First-principles data

Formula	Symmetry	System	Theory	Remark	Result	lab value
AlCoB	P4/nmm, no. 129	-	PET-OMat-S (machine-learned potential)	-	lowest optical phonon at the zone centre (negative if imaginary) 187.9 cm⁻¹	-
VIr2Ni2	C2/m, no. 12	-	PBEsol	-	lowest optical phonon at the zone centre (negative if imaginary) 119.7 cm⁻¹	-
Ga4PAs2Sb	I-4, no. 82	uniaxial strain ε = -3% along [110]	r²SCAN	-	lowest optical phonon at the zone centre (negative if imaginary) 77.53 cm⁻¹	-
Ag2HgSiSTe3	Cm, no. 8	-	r²SCAN	-	lowest optical phonon at the zone centre (negative if imaginary) 22.71 cm⁻¹	-
BN	P-6m2, no. 187	uniaxial strain ε = +1% along [0001]	rVV10	-	lowest optical phonon at the zone centre (negative if imaginary) 44.70 cm⁻¹	-
Ga3AlPAs3	R3m, no. 160	-	PBEsol	-	lowest optical phonon at the zone centre (negative if imaginary) 49.56 cm⁻¹	-
Sr2RuInO6	Fm-3m	on the lattice of Sr2RuAlO6	PBEsol	-	lowest optical phonon at the zone centre (negative if imaginary) -226.6 cm⁻¹	-
Ba3Pd3Zn3AlSi2	Cm	-	r²SCAN	-	lowest optical phonon at the zone centre (negative if imaginary) 42.39 cm⁻¹	-
ScIn3Ga2N6	P3m1, no. 156	-	PBEsol	-	lowest optical phonon at the zone centre (negative if imaginary) 48.44 cm⁻¹	-
TiRhCuPb	F-43m	-	BEEF-vdW	-	lowest optical phonon at the zone centre (negative if imaginary) 100.6 cm⁻¹	-
BaFeRhP2	I-4m2, no. 119	-	r²SCAN	-	lowest optical phonon at the zone centre (negative if imaginary) 86.19 cm⁻¹	-
BaAl2As2	R-3m, no. 166	-	MACE-MPA-0 (machine-learned potential)	-	lowest optical phonon at the zone centre (negative if imaginary) 88.14 cm⁻¹	-
PtS2Cl2	C2/m, no. 12	uniaxial strain ε = +0.8% along [010]	HSE06+D3	-	lowest optical phonon at the zone centre (negative if imaginary) 99.60 cm⁻¹	-
CsLiI2	P4/nmm	+3% uniaxial strain along [001], other dimensions held	r²SCAN	-	lowest optical phonon at the zone centre (negative if imaginary) 21.57 cm⁻¹; mean electronic relative permittivity 2.967; long-wavelength refractive index (mean over directions) 1.723; birefringence (extraordinary less ordinary index) -0.043	-
Ti2V	Cmcm, no. 63	-	PBEsol	-	lowest optical phonon at the zone centre (negative if imaginary) 76.87 cm⁻¹	-
Ti	P6/mmm, no. 191	-	r²SCAN	-	lowest optical phonon at the zone centre (negative if imaginary) 153.8 cm⁻¹; resistivity from phonons at 300 K (in the basal plane) 57.78 μΩ cm; resistivity from phonons at 300 K (along c) 54.84 μΩ cm; electron-phonon coupling constant λ 0.368; electrons' mean free path at 300 K 3.704 nm	Ti (hcp, P63/mmc): electron–phonon coupling constant = 0.38; Ti (hexagonal, P63/mmc): resistivity = 48 μΩ cm (single crystal, along c, 298 K); Ti (α, hexagonal close-packed, P63/mmc): resistivity = 45.35 μΩ cm (single crystal, in the basal plane, 298 K)
Ba2PtAu	Amm2	at 3 GPa	r²SCAN	-	lowest optical phonon at the zone centre (negative if imaginary) 51.90 cm⁻¹	-
V2SnWS8	Pmm2, no. 25	-	rVV10	-	lowest optical phonon at the zone centre (negative if imaginary) 27.40 cm⁻¹	-
AgIn2PSe2	I-4m2	-	optPBE-vdW	-	lowest optical phonon at the zone centre (negative if imaginary) 25.89 cm⁻¹	-
post-perovskite MgGeO3	-	+2.25% uniaxial deformation along [010], cell otherwise fixed	r²SCAN	-	lowest optical phonon at the zone centre (negative if imaginary) 104.2 cm⁻¹; mean electronic relative permittivity 3.667; long-wavelength refractive index (mean over directions) 1.915	unstrained MgGeO3 (phase not stated): refractive index = 1.755 (at 589 nm, middle principal value)
rhombohedral Bi2Se3	-	-	HSE06+D3(BJ)	-	lowest optical phonon at the zone centre (negative if imaginary) 44.30 cm⁻¹	-
Al3Ga	Pm-3m	-	optPBE-vdW	-	lowest optical phonon at the zone centre (negative if imaginary) 100.5 cm⁻¹	-
Sn2CGe	P63mc, no. 186	-	HSEsol	-	lowest optical phonon at the zone centre (negative if imaginary) 39.80 cm⁻¹	-
Pt2AuAl	P4/mmm, no. 123	cell parameters taken from Pt2CuAl	MACE-MPA-0 (machine-learned potential)	-	lowest optical phonon at the zone centre (negative if imaginary) 83.74 cm⁻¹	-
Zn2HfTiO6	R3, no. 146	-	r²SCAN	-	lowest optical phonon at the zone centre (negative if imaginary) 102.3 cm⁻¹	-
CuBC4N4	P-43m, no. 215	-2.4% isotropic strain within the (111) plane	r²SCAN+D3(BJ)	-	lowest optical phonon at the zone centre (negative if imaginary) 62.42 cm⁻¹; mean electronic relative permittivity 3.175; long-wavelength refractive index (mean over directions) 1.782; birefringence (extraordinary less ordinary index) 0.042	-
CsMg4P3	P4/mmm	-	r²SCAN	-	lowest optical phonon at the zone centre (negative if imaginary) 44.61 cm⁻¹; mean lattice thermal conductivity at 300 K 3.520 W/(m K); lattice thermal conductivity across the c axis at 300 K 4.685 W/(m K); lattice thermal conductivity along the c axis at 300 K 1.190 W/(m K); mean lattice thermal conductivity at 300 K with a single isotope of each element 3.589 W/(m K)	-
In3Ga2As2Bi3	R3m, no. 160	-	PET-MAD-S 1.6+D3(BJ) (machine-learned potential)	metallic, and in good metals electrons carry most of the heat; the lattice part leaves out scattering by electrons, so may be too high	lowest optical phonon at the zone centre (negative if imaginary) 24.71 cm⁻¹; mean lattice thermal conductivity at 300 K 5.007 W/(m K); lattice thermal conductivity across the c axis at 300 K 5.837 W/(m K); lattice thermal conductivity along the c axis at 300 K 3.347 W/(m K); mean lattice thermal conductivity at 300 K with a single isotope of each element 5.018 W/(m K)	-
Rb2CuAuC4	Pmmm, no. 47	at 1.5 GPa	Hartree-Fock+SOC	-	lowest optical phonon at the zone centre (negative if imaginary) 28.66 cm⁻¹	-
La2Ir2GeSi	P4mm, no. 99	-	PBEsol	-	lowest optical phonon at the zone centre (negative if imaginary) 99.98 cm⁻¹	-
Sr4Ta2O9	P63/m, no. 176	cell parameters taken from Ca4Ta2O9	PBEsol	-	lowest optical phonon at the zone centre (negative if imaginary) -38.85 cm⁻¹	-
YAlC	Cmcm, no. 63	-	HSE06	-	lowest optical phonon at the zone centre (negative if imaginary) 161.6 cm⁻¹	-